Calculated properties

With harmonic transition-state theory on optB88-vdW//rev-vdW-DF2, we obtain for the reaction C2H4* → CH2CH* + H* on Rh(111) precovered with 4.0 C per nm² (1.01 nm² cell) (remark: the same calculation in rev-vdW-DF2 missed its lab check on clean surfaces' barriers; any barrier to entering the layer is left out) a log10 of the reactive sticking probability at 300 °C, assuming no blocking by the layer of -0.2.